crystal	case	theory	remark	result
H-terminated Si(110) (one H per top-layer Si atom)	Cl atom (bonded to Si of the surface) of reacted ClF3 (split into Cl (on Si) and 3 × F (on Si)), adsorbed at a surface density of 0.80 × 10¹⁴ per cm²	r²SCAN+rVV10	other products may be lower	bond length Cl-Si (to the surface) 2.09 Å; height above the adsorbate-free surface's top heavy atom -0.2 Å
pristine α-Al₂O₃(11̄02)	Cl atom (bonded to Si, and to Al of the surface) of intact adsorbed SiMe3Cl, adsorbed at a surface density of 0.82 × 10¹⁴ per cm²	r²SCAN+rVV10	at best metastable, as a reacted form is lower	bond length Cl-Si 2.14 Å; bond length Cl-Al (to the surface) 2.49 Å; height above the adsorbate-free surface's top heavy atom 2.0 Å